{"formula": "MoCoNi₂Si₅", "sg": "I4̄m2, #119", "xc": "PET-OMat-S (machine-learned potential)", "lowest zone-center optical phonon frequency (negative if imaginary) [cm⁻¹]": 111.7}
{"formula": "IrGaGe₂", "sg": "Cmcm, #63", "xc": "MACE-MPA-0 (machine-learned potential)", "lowest zone-center optical phonon frequency (negative if imaginary) [cm⁻¹]": 56.46}
{"formula": "PdCuSn", "sg": "I4/mmm, #139", "xc": "GGA-PBEsol", "lowest zone-center optical phonon frequency (negative if imaginary) [cm⁻¹]": 79.70}
{"formula": "BiSb₂Te₄", "sg": "R3̄m, #166", "xc": "rVV10", "lowest zone-center optical phonon frequency (negative if imaginary) [cm⁻¹]": 37.04}
{"formula": "MgAg₂TeSe₄", "sg": "Imma, #74", "xc": "GGA-PBEsol", "lowest zone-center optical phonon frequency (negative if imaginary) [cm⁻¹]": 33.83}
{"formula": "Y₃MnAl₃Ge₂", "sg": "P6̄2m, #189", "xc": "GGA-PBEsol", "remark": "not the ground state", "lowest zone-center optical phonon frequency (negative if imaginary) [cm⁻¹]": 127.0}
{"formula": "Si4C3Sn", "sg": "R3m", "xc": "GGA-PBEsol", "lowest zone-center optical phonon frequency (negative if imaginary) [cm⁻¹]": 92.93}
{"formula": "Rb3CrH6", "sg": "Fm-3m", "xc": "SevenNet-0 (machine-learned potential)", "lowest zone-center optical phonon frequency (negative if imaginary) [cm⁻¹]": -110.0}
{"formula": "Ca3STe2", "sg": "P63/mmc", "xc": "GGA-PBEsol", "lowest zone-center optical phonon frequency (negative if imaginary) [cm⁻¹]": 29.18}
{"formula": "YFeGe₂", "sg": "R3̄m, #166", "xc": "GGA-PBEsol", "remark": "not the ground state", "lowest zone-center optical phonon frequency (negative if imaginary) [cm⁻¹]": 164.0}
{"formula": "La₂PtAs₂", "sg": "P6₃/mmc, #194", "xc": "PET-OMat-S (machine-learned potential)", "lowest zone-center optical phonon frequency (negative if imaginary) [cm⁻¹]": 19.06}
{"formula": "ZrAg₅", "sg": "C2/m, #12", "xc": "EAM (force field)", "lowest zone-center optical phonon frequency (negative if imaginary) [cm⁻¹]": 60.16}
{"formula": "NbVO₅", "sg": "P2₁/m, #11", "xc": "CHGNet 0.3.0 (machine-learned potential)", "lowest zone-center optical phonon frequency (negative if imaginary) [cm⁻¹]": 10.65}
{"formula": "YTaAl", "sg": "P4/nmm, #129", "xc": "GGA-PBEsol", "lowest zone-center optical phonon frequency (negative if imaginary) [cm⁻¹]": 106.1}
{"formula": "La₂Au₂Ga", "sg": "P4/mbm, #127", "xc": "GGA-PBEsol", "lowest zone-center optical phonon frequency (negative if imaginary) [cm⁻¹]": 32.37}
{"formula": "SnCoGe", "sg": "F4̄3m, #216", "xc": "MACE-MPA-0 (machine-learned potential)", "lowest zone-center optical phonon frequency (negative if imaginary) [cm⁻¹]": 154.4}
{"formula": "Hf2ZrCN2", "sg": "Immm", "xc": "PET-OMat-S (machine-learned potential)", "lowest zone-center optical phonon frequency (negative if imaginary) [cm⁻¹]": 131.5}
{"formula": "MgScCuZn", "sg": "F4̄3m, #216", "xc": "GGA-PBEsol", "lowest zone-center optical phonon frequency (negative if imaginary) [cm⁻¹]": 108.4}
{"formula": "V₂ZnN", "sg": "R3̄m, #166", "xc": "GGA-PBEsol", "lowest zone-center optical phonon frequency (negative if imaginary) [cm⁻¹]": 128.7}
{"formula": "Ba₂SnBi₂", "sg": "Cmc2₁, #36", "xc": "PET-MAD-S 1.6 (machine-learned potential)", "lowest zone-center optical phonon frequency (negative if imaginary) [cm⁻¹]": 29.34}
{"formula": "NbSi2C3", "sg": "Imm2", "xc": "GGA-PBEsol", "lowest zone-center optical phonon frequency (negative if imaginary) [cm⁻¹]": 159.0}
{"formula": "Be₂SnGeP₄", "sg": "I4̄, #82", "xc": "GGA-PBEsol", "lowest zone-center optical phonon frequency (negative if imaginary) [cm⁻¹]": 111.3}
{"formula": "Hf2PtNiSi2", "sg": "R3m", "xc": "GGA-PBEsol", "lowest zone-center optical phonon frequency (negative if imaginary) [cm⁻¹]": 90.94}
{"formula": "Nb₂WCrC₂", "sg": "P4mm, #99", "xc": "PET-OMat-S (machine-learned potential)", "lowest zone-center optical phonon frequency (negative if imaginary) [cm⁻¹]": 121.6}